DFT-r2SCAN run on orthorhombic MgIn6Sn5 in Cmmm, #65 finished: field gradient Vzz (Mg) = 0.38 ×10²¹ V/m², field gradient's asymmetry (Mg) = 0.27, quadrupole coupling size (Mg) = 1.81 MHz, highest NQR line (Mg) = 0.534 MHz
DFT-r2SCAN run on triclinic LaFeSn2 in P-1, #2 finished: field gradient Vzz (La) = -3.24 ×10²¹ V/m², field gradient's asymmetry (La) = 0.42, quadrupole coupling size (La) = 16.1 MHz, highest NQR line (La) = 3.40 MHz, field gradient Vzz (Fe) = 3.28 ×10²¹ V/m², field gradient's asymmetry (Fe) = 0.77